stannite-type Cu₂FeGeSe₄; r2SCAN; asymptotic Curie temperature: -118 K
clinopyroxene CaCoO₆Si₂; HSE06; calculated direct band gap: 4.76 eV
GaHf₄Si (P4/mcc); r2SCAN; real part of the dielectric function at 633 nm: 2.9; Im(ε) at 633 nm: 14
NbNi₅O₂₄P₆ (R3); r²SCAN+U; calculated direct band gap: 0.42 eV
AgAu₂Mg₄ (R3̄m); r2SCAN; unscreened Drude ħω_p: 6.07 eV; minimum unscreened plasma energy over polarizations: 5.08 eV; lowest plasmon energy: 8.36 eV; −ε1/ε2 at 633 nm: 1.5; solar energy absorption of an opaque layer: 23 %; daylight transmittance of a 10 nm film: 33 %
Ge₂K₂Se₅ (P2₁/m); r²SCAN+SOC; valence-band spin-splitting energy: 0.00 meV; linear-in-k valence-band spin-splitting parameter: 0.00 eV Å; spin-splitting energy ΔE (CB): 0.00 meV; spin-splitting coefficient α for conduction electrons: 0.00 eV Å
Ga₂Sn₂Sr₃ (Immm); r2SCAN; atomic volume: 31.0 Å³ per atom
BaPtAuSb2 (P21/m); r²SCAN+rVV10; volume-normalised absorption cross-section of a small spherical particle in water over 400–700 nm: 19 μm²/μm³; volume-normalised absorption cross-section of a small spherical particle in water over 700–1350 nm: 7.9 μm²/μm³
BaCr(PO4)2 (P-3); HSE06; calculated VBM–CBM gap: 2.00 eV
BeTe₂Zn (Cm); r²SCAN+rVV10; closest Be–Te contact distance: 2.43 Å; closest Zn–Te contact distance: 2.61 Å
AgFeGa (P4/nmm); r2SCAN; atomic volume: 14.5 Å³ per atom
Ge₃InPt₄Sr₂ (P4̄m2); r2SCAN; bandgap calculated with spin–orbit coupling (SOC): 0.00 eV
La2AlGe3 (Pmm2); r2SCAN; average partial charge on lanthanum by Bader partitioning: 1.42 e; average partial charge on aluminum by Bader partitioning: 0.89 e; average partial charge on germanium by Bader partitioning: -1.24 e
NdO₂SeSm (P3m1); r2SCAN; VB1–VB2 splitting: 0.00 eV
Ag₅Sr₅Zn₂ (C2/m); r2SCAN; imaginary part of the interband dielectric function at 3 eV: 3.9; imaginary part of the interband dielectric function at 5 eV: 2.4
AgBa₅Mg₄ (P4/mmm); r2SCAN; atomic volume: 40.3 Å³ per atom